Compound & Symmetry & Case & Theory & Remark & Result \\
\hline
D019 La$_3$Al & - & (0001) facet, thickness t = 8.1 Å & HSE06 & - & density of states within about 0.2 eV of the Fermi level 0.942 states/eV per atom \\
potassium rhenium fluoride (KReF$_6$) & Fm$\bar{3}$m, no. 225 & - & PBEsol & - & density of states within about 0.4 eV of the Fermi level 0.524 states/eV per atom; spin polarisation near the Fermi level 99.91 %; largest spin moment on one atom 1.523 μB \\
strontium selenate & Cmcm, no. 63 & (1 0 0) facet, thickness t = 11.2 Å & r2SCAN & - & surface energy 0.31 J/m² \\
magnesium scandium boride (MgSc$_2$B$_6$) & P6/mmm, no. 191 & - & PET-MAD-S 1.6 (machine-learned potential) & - & elastic constant C44 124.0 GPa; Poisson's ratio (Hill average) 0.135; longitudinal speed of sound in a polycrystal 10.15 km/s; transverse speed of sound in a polycrystal 6.593 km/s; elastic Debye temperature 1004 K \\
Zr-Ti-Nb compound ZrTi$_3$Nb$_3$ & P2$_1$/m, no. 11 & (0 1 0) facet, thickness t = 11.8 Å & r2SCAN & - & work function 4.37 eV \\
K5Rb3Th2Se8 & P1 & - & r2SCAN & - & volume 38.4 Å³ per atom \\
MgSc2N & P63/mmc & (11-20) surface, 6.4 Å film & PET-OMat-S (machine-learned potential) & - & surface energy 1.12 J/m² \\
wolframite-type scandium tantalate & - & Se$_{Sc}$ center, 1/4 substitution & HSE06 & doubtful: it includes the strain energy of another functional's geometry & substitution energy 10.90 eV \\
Ca-Y-Ag compound CaY$_3$Ag$_4$ & P4/mmm, no. 123 & Y$_{i}^{0}$ center, 32-atom host supercell & r2SCAN & - & largest shift of a host atom 1.324 Å \\
Ni2CuAl4 & R3m & - & PBEsol & - & volume 13.3 Å³ per atom \\
Sc2AgGa & P4/mmm & (110) surface, 7.0 Å film & PET-OMAD-S (machine-learned potential) & - & surface energy 1.21 J/m² \\
Mn-Co-Ga compound MnCoGa$_2$ & P4/mmm, no. 123 & V$_{Ga}^{0}$ center, 32-atom host supercell & PBEsol & - & mean outward shift of the defect site's first shell of neighbours -0.025 Å; largest shift of a host atom 0.083 Å \\
Cd4SSe2Te & I-42m & - & PBEsol & - & electron effective mass 0.06 electron masses \\
BaOsCoO6 & P312 & (11-20) surface, 7.6 Å film & r2SCAN & - & electron affinity 5.24 eV \\
Ba-Pt-In compound BaPt$_4$In$_6$ & I$\bar{4}$2m, no. 121 & - & PBEsol & - & lowest optical phonon at the zone centre (negative if imaginary) 50.05 cm⁻¹ \\
CsSnF$_2$Br & Cm, no. 8 & (0 1 0) facet, thickness t = 3.6 Å & r2SCAN & - & ionization energy 5.78 eV \\
Cs$_2$CaCl$_2$I$_2$ & I4/mmm, no. 139 & (1 0 0) facet, thickness t = 10.8 Å & r2SCAN & - & surface energy 0.20 J/m² \\
Al4Ga2AsP5 & P1 & - & PET-MAD-S 1.6+D3(BJ) (machine-learned potential) & - & shear modulus (Hill average) 47.26 GPa; Young's modulus (Hill average) 118.7 GPa; highest zone-centre vibration of the computed cell 445.0 cm⁻¹; energy of mixing from Ga6AsP5 and Al6AsP5 in the R3 structure 2.050 meV/atom; Poisson's ratio (Hill average) 0.256; Vickers hardness (empirical estimate) 7.136 GPa \\
Mg-Ta-Ni compound MgTaNi$_2$ & P4/mmm, no. 123 & - & PBEsol & - & formation energy -0.19 eV per atom \\
In$_4$TeSe$_2$S & Pm, no. 6 & - & PBEsol+D3(BJ) & - & electron effective mass 0.09 electron masses \\
silver aluminum gallium selenide (Ag$_2$AlGaSe$_4$) & Pc, no. 7 & - & r2SCAN & - & electron effective mass 0.14 electron masses \\
nickel & Fm$\bar{3}$m, no. 225 & Sb$_{Ni}$ center, 1/27 substitution & r2SCAN & - & lattice constant a 3.514 Å; mean distance from the doped site to its 12 nearest neighbours 2.536 Å; change in volume per atom 3.329 % \\
Cd$_5$SSe$_3$Te & R3m, no. 160 & (11$\bar{2}$0) facet, thickness t = 8.6 Å & HSE06 & - & calculated smallest direct gap 2.164 eV \\
Sc$_2$FeSiSn & C2/m, no. 12 & Si$_{i}^{0}$ center, 30-atom simulation cell, with respect to the elemental phases & LDA & doubtful: it includes the strain energy of another functional's geometry & formation energy 0.89 eV \\
SiSbTe3 & R-3, #148 & free-standing 2D crystal, 1L nanosheet & r2SCAN+D3(BJ) & - & mean distance to the nearest neighbour 2.591 Å; height between the outermost atoms 3.923 Å; lattice constant a 7.190 Å \\
LaLuCu$_2$O$_2$Se$_2$ & P4mm, no. 99 & Cl$_{O}$ center, 1/8 substitution & r2SCAN & - & lattice constant a 3.994 Å; lattice constant c 8.747 Å; mean distance from the doped site to its 4 nearest neighbours 2.625 Å; change in volume per atom 2.814 % \\
Al2TeSe4 & I4/m & (100) surface, 11.2 Å film & HSE06 & - & surface energy 0.18 J/m² \\
Cu$_2$HgSiSe$_2$Te$_2$ & Fmm2, no. 42 & - & PET-OMat-S (machine-learned potential) & - & shear modulus (Hill average) 21.15 GPa; Young's modulus (Hill average) 55.79 GPa; Poisson's ratio (Hill average) 0.319; longitudinal speed of sound in a polycrystal 3.600 km/s; transverse speed of sound in a polycrystal 1.855 km/s; elastic Debye temperature 208.8 K \\
Mg-La-Zn-Al compound MgLa$_2$Zn$_3$Al$_4$ & C222, no. 21 & Sn$_{Al}$ center (site 1 of 3), 1/12 substitution & HSE06 & - & substitution energy 0.01 eV \\
La$_2$NSeF & C2/m, no. 12 & - & HISS & - & electron effective mass 0.86 electron masses \\
Y2ZnAl & P4/mmm & neutral H interstitial, 32-atom cell & HSE12s & - & density of states within about 0.4 eV of the Fermi level 0.456 states/eV per atom \\
ordered In$_{0.5}$Ga$_{0.5}$F$_3$ & R$\bar{3}$, no. 148 & (11$\bar{2}$0) facet, thickness t = 5.2 Å & HISS & - & ionization energy 12.33 eV \\